Calculated properties

DD-PBE0 on HSE06 geometries run on GaN (gallium nitride), Cd–Mn defect pair (Cd_Ga–Mn_Ga), -1 charge state, spin-2, near-Cs symmetry finished: total spin-up minus spin-down population of the Cd atoms = 0.00 electrons, total spin-up minus spin-down population of the Ga atoms = 0.11 electrons, total spin-up minus spin-down population of the Mn atoms = 3.76 electrons, total spin-up minus spin-down population of the N atoms = 0.13 electrons